Simulation summary

Q: What does optB88-vdW give for a free-standing 2D crystal of tetragonal iron monotelluride (thickness of 3 layers)?
A: The DOS within ~0.2 eV of E$_{F}$ is 0.655 states/eV per atom, the spin polarization near E$_{F}$ is 12.80 % and the maximum site-projected spin moment is 2.212 μ_B.

Task: estimate the r2SCAN result for CuAu-type NaBi.
Answer: DOS within ~0.2 eV of E$_{F}$ 0.333 states/eV per atom and average Fermi velocity 11.57 10⁵ m/s

Task: estimate the r2SCAN+rVV10 result for SnSiTe [P4/nmm].
Answer: DOS within ~0.2 eV of E$_{F}$ 0.423 states/eV per atom

Q: What does PBE give for the (110) surface plane of MoCrB$_{2}$ [I4$_{1}$md] (5.4 Å thick film) (remark: doubtful)?
A: The DOS within ~0.2 eV of E$_{F}$ is 0.695 states/eV per atom.

Q: What does r2SCAN give for a (010)-oriented film of ordered NiGe$_{0.5}$Si$_{0.5}$ (thickness: approx. 12 Å, indexing: ordered cell)?
A: The DOS within ~0.2 eV of E$_{F}$ is 0.485 states/eV per atom.

Task: estimate the PBEsol result for the (11-20) surface plane of MnCo [P-6m2] (4.9 Å thick film) (remark: doubtful).
Answer: DOS within ~0.2 eV of E$_{F}$ 1.987 states/eV per atom

Q: What does PBE give for a (111) film of TiPt3 (about 9 Å thick, with Pd for the outermost Pt)?
A: The DOS within ~0.2 eV of E$_{F}$ is 0.574 states/eV per atom.

Q: What does PBEsol give for the (100) surface plane of CoPd [Pmmn] (7.9 Å thick film)?
A: The DOS within ~0.2 eV of E$_{F}$ is 1.097 states/eV per atom, the spin polarization near E$_{F}$ is -73.99 % and the maximum site-projected spin moment is 2.046 μ_B.

Q: What does RPBE give for the (001) surface plane of LaNiBN [P4/nmm] (22.4 Å thick film)?
A: The DOS within ~0.2 eV of E$_{F}$ is 0.523 states/eV per atom.

Task: estimate the revPBE result for W6Mo [C2/m].
Answer: DOS within ~0.2 eV of E$_{F}$ 0.465 states/eV per atom

Task: estimate the RPBE result for Ti$_{2}$Mo$_{2}$CN [I-4m2].
Answer: DOS within ~0.2 eV of E$_{F}$ 0.822 states/eV per atom

Q: What does PBEsol give for the (11-20) surface plane of ZrNbCN [P3m1] (6.2 Å thick film)?
A: The DOS within ~0.2 eV of E$_{F}$ is 0.526 states/eV per atom.

Task: estimate the LDA result for the (010) surface plane of LiMg$_{2}$Sn [Cm] (6.5 Å thick film).
Answer: DOS within ~0.2 eV of E$_{F}$ 0.524 states/eV per atom

Q: What does PBE give for the (10-10) surface of SnGe [P63/mmc] (14.2 Å film) (remark: doubtful)?
A: The DOS within ~0.2 eV of E$_{F}$ is 0.583 states/eV per atom.

Task: estimate the r2SCAN+rVV10 result for L12 Fe$_{3}$Pd.
Answer: DOS within ~0.2 eV of E$_{F}$ 0.957 states/eV per atom, average Fermi velocity 3.046 10⁵ m/s, spin polarization near E$_{F}$ -74.49 % and maximum site-projected spin moment 2.956 μ_B

Task: estimate the PBE result for the (10-10) surface plane of NiAs-type chromium(II) telluride (7.1 Å thick film) (remark: doubtful).
Answer: DOS within ~0.2 eV of E$_{F}$ 0.313 states/eV per atom and spin polarization near E$_{F}$ 75.97 %

Task: estimate the PBE result for a (0001)-oriented film of tantalum digermanide (about 11 Å thick, with silicon in place of the outermost germanium).
Answer: DOS within ~0.2 eV of E$_{F}$ 0.645 states/eV per atom

Task: estimate the r2SCAN result for the (10-10) surface plane of W$_{2}$Ta [P-3m1] (7.9 Å thick film).
Answer: DOS within ~0.2 eV of E$_{F}$ 0.903 states/eV per atom

Q: What does PBEsol give for a (010) film of Fe2Co (about 8 Å thick ({110} on the underlying cubic axes))?
A: The DOS within ~0.2 eV of E$_{F}$ is 0.928 states/eV per atom, the spin polarization near E$_{F}$ is -48.38 % and the maximum site-projected spin moment is 2.688 μ_B.

Q: What does LDA give for the (001) surface plane of face-centered cubic metallic lithium (19.4 Å thick film)?
A: The DOS within ~0.2 eV of E$_{F}$ is 0.422 states/eV per atom.

Q: What does PBEsol give for the (111) surface plane of columbium (13.2 Å thick film)?
A: The DOS within ~0.2 eV of E$_{F}$ is 1.263 states/eV per atom.

Task: estimate the LDA result for Ni$_{2}$InSb [Pmn2$_{1}$].
Answer: DOS within ~0.2 eV of E$_{F}$ 0.392 states/eV per atom

Q: What does r2SCAN give for the (100) surface plane of ordered CdSe$_{0.5}$Te$_{0.5}$ [P4/nmm] (6.3 Å thick film) (remark: doubtful)?
A: The DOS within ~0.2 eV of E$_{F}$ is 0.293 states/eV per atom.

Task: estimate the r2SCAN+rVV10 result for the (10-10) surface plane of tantalum(III) nitride [P6$_{3}$/mmc] (5.0 Å thick film).
Answer: DOS within ~0.2 eV of E$_{F}$ 0.490 states/eV per atom

Task: estimate the LDA result for CoNiAsSb [P3m1].
Answer: DOS within ~0.2 eV of E$_{F}$ 0.621 states/eV per atom and average Fermi velocity 4.680 10⁵ m/s

Task: estimate the PBE result for the (001) surface plane of nickel (5.2 Å thick film).
Answer: DOS within ~0.2 eV of E$_{F}$ 1.599 states/eV per atom, spin polarization near E$_{F}$ -77.61 % and maximum site-projected spin moment 0.741 μ_B

Q: What does PBE+D3 give for 2H-LaBr2 [P63/mmc]?
A: The DOS within ~0.2 eV of E$_{F}$ is 1.444 states/eV per atom.

Task: estimate the PBE+D3(BJ) result for CuSnO2 [P4mm].
Answer: DOS within ~0.2 eV of E$_{F}$ 0.380 states/eV per atom and average Fermi velocity 3.594 10⁵ m/s

Task: estimate the r2SCAN result for the (11-20) surface plane of CoNiSi$_{4}$ [R-3m] (3.8 Å thick film).
Answer: DOS within ~0.2 eV of E$_{F}$ 0.443 states/eV per atom

Q: What does PBEsol give for the (100) surface plane of ordered TiSi$_{0.5}$Ge$_{0.5}$ [C2/m] (8.7 Å thick film)?
A: The DOS within ~0.2 eV of E$_{F}$ is 0.759 states/eV per atom.

Task: estimate the PBEsol result for a (100)-oriented film of Pd$_{3}$In (~8 Å thick ({110} of the parent tetragonal lattice), outermost In replaced by Ta).
Answer: DOS within ~0.2 eV of E$_{F}$ 0.626 states/eV per atom

Q: What does PBEsol give for the (110) surface plane of B2 nickel monoaluminide [Pm-3m] (6.1 Å thick film)?
A: The DOS within ~0.2 eV of E$_{F}$ is 0.550 states/eV per atom.